DFT results

ZrTiO3 in P212121 by r2SCAN+U → density ρ 5.14 g/cc, energy relative to competing phases 49 meV atom⁻¹
PtSb2S4 in Pnma by r2SCAN+rVV10 → density ρ 5.77 g/cc, energy relative to competing phases 67 meV atom⁻¹, cohesive energy 3.74 eV per atom
Ga3AlO3 in C2/m by r²SCAN → density ρ 5.40 g/cc, energy relative to competing phases 60 meV atom⁻¹, cohesive energy 4.83 eV per atom, density of states at the Fermi level 0.10 per eV per atom
AgPtAuO2 in C2/m by r²SCAN → density ρ 12.47 g/cc, energy relative to competing phases 45 meV atom⁻¹, cohesive energy 3.90 eV per atom, density of states at the Fermi level 0.07 per eV per atom
CaY4Zn5 in P4/mmm by r²SCAN → density ρ 5.22 g/cc, energy relative to competing phases 7 meV atom⁻¹, cohesive energy 2.95 eV per atom, density of states at the Fermi level 0.81 per eV per atom
CuTi2(PO4)3 in Cc by r2SCAN+U → density ρ 3.25 g/cc, energy relative to competing phases 8 meV atom⁻¹
Ba3ScRhBi4 in P2_1/m by r²SCAN → density ρ 7.20 g/cc, energy relative to competing phases 172 meV atom⁻¹, cohesive energy 3.58 eV per atom
Nb3S4 in R-3 by r2SCAN+rVV10 → density ρ 4.55 g/cc, energy relative to competing phases 240 meV atom⁻¹, cohesive energy 5.73 eV per atom, density of states at the Fermi level 0.56 per eV per atom
Ir2MnSi in I4/mmm by r²SCAN → density ρ 14.52 g/cc, energy relative to competing phases 79 meV atom⁻¹, cohesive energy 6.08 eV per atom, density of states at the Fermi level 0.28 per eV per atom
Hf2Te5 in Pmma by r2SCAN+rVV10 → density ρ 7.14 g/cc, energy relative to competing phases 107 meV atom⁻¹, cohesive energy 4.44 eV per atom
InVTe3 in Pc by r2SCAN+rVV10 → density ρ 5.98 g/cc, energy relative to competing phases 36 meV atom⁻¹, cohesive energy 3.49 eV per atom, density of states at the Fermi level 0.07 per eV per atom
CuO in Pbcm by r2SCAN+U+rVV10 → density ρ 6.66 g/cc, energy relative to competing phases 24 meV atom⁻¹ [lab value: CuO (tenorite, C2/c): density 6.51 g/cm³ (calculated from unit cell)]
Cu5Se3 in P2_1/c by r2SCAN+rVV10 → density ρ 6.86 g/cc, energy relative to competing phases 44 meV atom⁻¹, cohesive energy 3.72 eV per atom, density of states at the Fermi level 0.53 per eV per atom
Ni3VO5 in Pbcm by r2SCAN+U → density ρ 5.68 g/cc, energy relative to competing phases 23 meV atom⁻¹
BaSrBe4P4 in Cmmm by r²SCAN → density ρ 3.65 g/cc, energy relative to competing phases 5 meV atom⁻¹, cohesive energy 4.10 eV per atom
La3ScS6 in Pmc21, no spin by r2SCAN+rVV10 → density ρ 4.68 g/cc, cohesive energy 5.99 eV per atom